{"compound": "Mo(110) (clean surface)", "system": "reaction Mo(CO)6 → Mo(CO)5* + CO* at a full inhibitor layer of trimethoxy(phenyl)silane (bound by SiPh(OMe)3 → SiC9H13O3* + ½ H2; 1.3 per nm²), less one molecule per cell,, lateral cell area: 1.54 nm²", "method": "r2SCAN+rVV10", "remark": "not checked against measurements; from a constrained structure, not a true saddle", "apparent barrier (transition state vs. separated reactants) [eV]": -5.48, "ΔETS, inhibited minus uninhibited surface, each at its best site [eV]": -0.16}